Calculated properties

Compound, Symmetry, System, Method, Remark, Electron affinity (EA) [eV]
Mo₅S₇SeTe₂, -, freestanding sheet, WC, doubtful, 4.20
Hf₂RuPdBi₂ (010), I4̄2d, 4.5-Å-thick slab, DFT (r2SCAN), -, 3.79
Y₂PdAs₂ (112̄0), P6₃mc, 8.5-Å-thick slab, hybrid DFT (HSE06), doubtful: this k-mesh is coarse for a metal, 3.44
BaPbCl₄ (101), P4/mmm, 8.2-Å-thick slab, rSCAN, -, 3.39
LiH2N, C2/c, "sheet, 1 layer", DFT (LDA), -, 1.71
MgCd₂STe₂ (010), Cm, 11.0-Å-thick slab, DFT (PBEsol), -, 3.88
ordered MgSe₀.₂₅Te₀.₇₅ (112̄0), R3m, 11.2-Å-thick slab, DFT (r2SCAN), -, 3.10
CuGeAsSe (112̄0), R3m, 3.9-Å-thick slab, vdW-DF2, -, 4.31
RbNa₂H₃ (010), Immm, 9.5-Å-thick slab, DFT (PBEsol), -, 0.85
Mg₂Zn₃S₄Se (010), Cm, 3.9-Å-thick slab, DFT (r2SCAN), -, 2.94
ordered HgSe₀.₅Te₀.₅ (110), Pmn2₁, 12.0-Å-thick slab, LAK, -, 4.11
Sr₂In₂O₅ (100), C2/m, 4.8-Å-thick slab, HSEsol, -, 2.32